Calculated properties

At the r2SCAN meta-GGA level, Cd replacing Au (6-fold site) in rhombohedral YPdAu4 [R3m, no. 160] (6.25% Cd doping) shows a N(E) within ~0.4 eV of EF of 0.409 states/eV per atom.

According to HSE06 hybrid DFT, a neutral Al vacancy defect in tetragonal Ti3Cu2Al [P4/mmm, no. 123] (24 atoms/cell) has a N(E) within ~0.4 eV of EF of 0.870 states/eV per atom.

At the HSE06 hybrid DFT level, Hf6Ta2C5N3 [Pm] shows a N(E) within ~0.4 eV of EF of 0.222 states/eV per atom.

At the AM05 level, a neutral Rh vacancy defect (site 3 of 3) in tetragonal Ca2Rh4Sn3Sb [P-4m2, no. 115] (30 atoms/cell) shows a N(E) within ~0.4 eV of EF of 0.526 states/eV per atom.